Task: estimate the r2SCAN on r2SCAN+rVV10 geometries result for a C atom (bonded to 3 H and O) of intact adsorbed MeOH on amorphous Ta2O5 with 4.7 OH per nm² (coverage 0.79 per nm²) (remark: one small patch, and a learned potential made the glass; the surface is metastable, as it has a lower form).
Answer: C Bader charge (ground state) 0.44 e, Bader charge on C in the core-hole state, including the charge of the hole -0.62 e and extra electrons in the adsorbate's Bader volumes with the core hole relative to the ground state (overestimate of charge transfer) 0.12

Q: What does r2SCAN on r2SCAN+rVV10 geometries give for a C atom (bonded to 2 H, N and C) of intact adsorbed EtNH2 on NiAl(110) (clean surface) (surface coverage 1.08 nm⁻²)?
A: The C Bader charge (ground state) is 0.31 e.

Q: What does r2SCAN on r2SCAN+rVV10 geometries give for a C atom (in C7H9; bonded to 2 H and 2 C) of the adsorbed product of the step Ru(EtCp)2 → Ru(EtCp)* + EtCp* on adsorbate-free Ir (111) facet (surface coverage 0.98 nm⁻²) (remark: the product may have lower forms)?
A: The C Bader charge (ground state) is 0.04 e, the Bader charge on C in the core-hole state, including the charge of the hole is -1.09 e and the extra electrons in the adsorbate's Bader volumes with the core hole relative to the ground state (overestimate of charge transfer) is 0.71.

Task: estimate the r²SCAN result for antisite carbon on the silicon sublattice adjacent to a titanium dopant on a silicon site in 4H-CSi (4H polytype, charge 0, on the Si site with 4 C at 1.88 to 1.89 Å, atom: C with 4 C at 1.63 to 1.69 Å, part of the defect).
Answer: net Bader charge on C in the ground state 0.10 e